DFT results

- KNaMgF4 (I4mm), -2.4% biaxial strain in the (001) plane: mBJ electron effective mass 0.64 m_0